{"formula": "intermetallic SrAgZn", "sg": "No. 187", "xc": "r²SCAN", "formation energy per atom [eV atom⁻¹]": -0.27}
{"formula": "KPb2BiCl8", "sg": "P2/m", "xc": "r2SCAN+rVV10", "avg. Bader charge (K) [e]": 0.86, "avg. Bader charge (Pb) [e]": 1.36, "avg. Bader charge (Bi) [e]": 1.78, "avg. Bader charge (Cl) [e]": -0.67}
{"formula": "K2Cu(C2O4)2·4H2O", "sg": "No. 14", "xc": "r2SCAN+rVV10", "compression modulus [GPa]": 26}
{"formula": "Ni9Zn2Ge (nickel zinc germanide)", "sg": "No. 123", "xc": "r²SCAN", "magnitude of the Ge quadrupole coupling constant [MHz]": 0.930, "highest nuclear quadrupole resonance frequency of germanium [MHz]": 0.155}
{"formula": "Tl2ReCl6", "sg": "Fm-3m", "xc": "r2SCAN+rVV10", "first-order pressure coefficient of the electronic gap [meV/GPa]": -76.4, "calculated V(dE_g/dV) [eV]": 1.87, "calculated direct band gap deformation potential ∂Eg,dir/∂ln V [eV]": 1.23, "logarithmic volume derivative of the magnetic moment": 0.10, "modulus of hydrostatic compression [GPa]": 24.5}
{"formula": "Ag2SnV3S6 (silver tin vanadium sulfide)", "sg": "No. 189", "case": "tin-119 Mössbauer spectra", "xc": "r²SCAN", "chemical isomer shift of tin relative to SnO2 or CaSnO3 [mm/s]": 2.66, "tin quadrupole splitting Δ [mm/s]": -0.87, "electric field gradient Vzz at Sn [×10²¹ V/m²]": 10.5, "electric field gradient asymmetry η at the tin nucleus": 0.06}
{"formula": "TiV2O6 (titanium vanadium oxide)", "sg": "No. 8", "xc": "r2SCAN+U", "single-crystal elastic constant C11 [GPa]": 208, "single-crystal elastic constant C12 [GPa]": 90.0, "single-crystal elastic constant C13 [GPa]": 99.3, "single-crystal elastic constant C22 [GPa]": 356, "single-crystal elastic constant C23 [GPa]": 107, "single-crystal elastic constant C33 [GPa]": 307}
{"formula": "Ag3Mn(PO4)2", "sg": "No. 2", "xc": "r2SCAN+U", "effective mass of electrons at an angle of 23° to the crystallographic a axis [m_e]": 8.2, "me* (4° from [011]) [m_e]": 11, "electron effective mass at 28° from the normal to the ac plane [m_e]": 49}
{"formula": "NaPd2Ge2 (sodium palladium germanide)", "sg": "No. 139", "xc": "r²SCAN", "color coordinate L*": 78, "colour parameter a*": 5, "CIELAB b* (+ yellow, − blue)": 1, "C* (CIELAB color)": 5}
{"formula": "intermetallic La6ZnGa", "sg": "No. 139", "xc": "r²SCAN", "La 5d PDOS per atom integrated over occupied states": 2.3, "barycentre of the filled part of the La 5d band referenced to the Fermi energy [eV]": -1.10, "La 4f PDOS per atom integrated over occupied states": 0.1, "barycentre of the filled part of the La 4f band referenced to the Fermi energy [eV]": -0.75, "Zn 3d PDOS per atom integrated over occupied states": 9.9, "barycentre of the filled part of the Zn 3d band referenced to the Fermi energy [eV]": -7.24}
{"formula": "La6InSi2 (lanthanum indium silicide)", "sg": "No. 71", "xc": "r²SCAN", "free-carrier plasma frequency [eV]": 1.41, "√⟨v_F²⟩ [×10⁵ m/s]": 1.81, "ρ0 × λ [×10⁻¹⁶ Ω m²]": 48.2, "minimum plasma frequency [eV]": 1.17, "largest principal plasma frequency [eV]": 1.59, "product of resistivity and electron mean free path along the most favourable axis [×10⁻¹⁶ Ω m²]": 39.7}
{"formula": "Li4HfRuO6", "sg": "C2", "xc": "r²SCAN", "electron effective mass along b [m_e]": 2.3, "electron effective mass me* along the a direction [m_e]": 3.2}
{"formula": "intermetallic SrPdPtIn5", "sg": "No. 44", "xc": "r²SCAN", "real relative permittivity (n² − k²) at 633 nm": -12, "ε2 at 633 nm": 21}
{"formula": "intermetallic CaIn6Bi2", "sg": "No. 12", "xc": "r2SCAN+rVV10", "mean Bader basin volume V_Bader of Ca [Å³]": 14.9, "mean Bader basin volume V_Bader of In [Å³]": 27.6, "mean Bader basin volume V_Bader of Bi [Å³]": 38.2}
{"formula": "intermetallic Y5Sn11", "sg": "No. 71", "xc": "r²SCAN", "first-neighbor distance r(Sn–Sn) [angstrom]": 2.96, "NN Y–Sn separation [angstrom]": 3.10}
{"formula": "KAc2I7", "sg": "Cmmm", "xc": "r2SCAN+rVV10", "formation energy per atom [eV atom⁻¹]": -1.67}
{"formula": "intermetallic Ta5Mo4Cr", "sg": "No. 123", "xc": "r²SCAN", "calculated band gap including spin-orbit coupling [eV]": 0.00}
{"formula": "intermetallic Nb2FeRh9", "sg": "No. 123", "xc": "r²SCAN", "Nb 4d PDOS per atom integrated over occupied states": 4.0, "barycentre of the filled part of the Nb 4d band referenced to the Fermi energy [eV]": -3.23, "Fe 3d PDOS per atom integrated over occupied states": 6.4, "barycentre of the filled part of the Fe 3d band referenced to the Fermi energy [eV]": -3.73, "Rh 4d PDOS per atom integrated over occupied states": 8.2, "barycentre of the filled part of the Rh 4d band referenced to the Fermi energy [eV]": -2.95}
{"formula": "intermetallic TiCuZn", "sg": "No. 189", "xc": "r²SCAN", "Ti 3d PDOS per atom integrated over occupied states": 3.1, "barycentre of the filled part of the Ti 3d band referenced to the Fermi energy [eV]": -1.58, "Cu 3d PDOS per atom integrated over occupied states": 9.7, "barycentre of the filled part of the Cu 3d band referenced to the Fermi energy [eV]": -3.49, "Zn 3d PDOS per atom integrated over occupied states": 9.9, "barycentre of the filled part of the Zn 3d band referenced to the Fermi energy [eV]": -7.25}
{"formula": "C2H6O6P2Pu", "sg": "No. 14", "xc": "r2SCAN+rVV10", "net magnetic moment μ [μB per atom]": 0.24}
{"formula": "RbK2RhCl6", "sg": "Pmmn", "xc": "r2SCAN+rVV10", "Cl 3p PDOS per atom integrated over occupied states": 5.6, "mean energy of the filled chlorine 3p states measured from the valence band edge [eV]": -2.30}
{"formula": "ZrVP", "sg": "Pnma", "xc": "r²SCAN", "remark": "metallic, and in good metals electrons carry most of the heat", "electronic thermal conductivity from the Wiedemann–Franz law at room temperature [W m⁻¹ K⁻¹]": 17, "K/G": 1.62, "speed of sound (longitudinal) [km/s]": 7.35, "sound velocity vT (shear mode) [km/s]": 4.28, "Debye velocity [km/s]": 4.75, "characteristic Debye temperature Θ [K]": 569, "minimum lattice contribution to the thermal conductivity [W m⁻¹ K⁻¹]": 1.4}
{"formula": "Co2PS3", "sg": "No. 4", "xc": "r²SCAN", "avg. Bader charge (Co) [e]": 0.61, "avg. Bader charge (P) [e]": 0.13, "avg. Bader charge (S) [e]": -0.45}
{"formula": "NaPb2PuBr8 (sodium lead plutonium bromide)", "sg": "No. 2", "xc": "r2SCAN+U", "Pu magnetic moment [Bohr magnetons]": 4.82}